| Compound | Space group | Case | Theory | Elastic strain energy [meV/atom] | avg. in-plane stress (+ = tension) [GPa] |
|---|---|---|---|---|---|
| Al1 As1 B1 N1 | No. 160 | +0.8% biaxial strain in the (10-10) plane | PBEsol+D3 | 1.702 | 2.924 |
| NaN3 | R-3m | -1.6% biaxial strain in the (0001) plane | r²SCAN | 1.632 | -0.781 |
| KO3Br | R3m | +2.4% biaxial strain in the (0001) plane | PBEsol | 2.432 | 1.020 |
| niobium metal | - | -1.5% biaxial strain in the (001) plane | GFN1-xTB (tight binding) | 2.846 | -1.936 |
| Al1 N2 Sc1 | No. 166 | -1.6% biaxial strain in the (0001) plane | PET-OMAD-S+D3(BJ) (machine-learned potential) | 8.761 | -9.499 |
| B2 MgAg | No. 221 | +1.5% biaxial strain in the (001) plane | PET-MAD-S 1.6 (machine-learned potential) | 1.304 | 0.848 |
| rock salt lithium chloride | No. 225 | +3.6% biaxial strain in the (001) plane | PBE | 5.740 | 1.618 |
| Ba1 Cu2 Se2 | No. 139 | -1.5% biaxial strain in the (001) plane, other dimensions held | PBE | 4.271 | -2.059 |